HISS gives a Ge vacancy near the interface of pseudomorphic Si0.75Ge0.25 on Si(001) (0.7 Å into the Si0.75Ge0.25 from interface 1, at a site bonded to 4 Si) (remark: one site in one model; the defect moves or rebonds away from this site; the same calculation in HSE06 missed its lab check) a transition level above valence band of Si0.75Ge0.25 (-1/-2) of 1.06 eV. HISS predicts that In on Si's site near the interface of HfO2/SiO2 on Si0.75Ge0.25(001) strained to Si (3.0 Å inside Si0.75Ge0.25 from interface 1, the top Si0.75Ge0.25 (001) surface capped by SiO2) (remark: one site in one model; the same calculation in HSE06 missed its lab check) has a transition level above valence band of Si0.75Ge0.25 (0/-1) of 0.17 eV. HISS gives interstitial H near SiO2 on Si-strained Si0.75Ge0.25(001) (3.9 Å from interface 2 inside Si0.75Ge0.25, charge-dependent bonding: 2 Si at +1, 1 Si at -1) (remark: one site in one model; the same calculation in HSE06 missed its lab check) a transition level above valence band of Si0.75Ge0.25 (+1/-1) of 0.74 eV.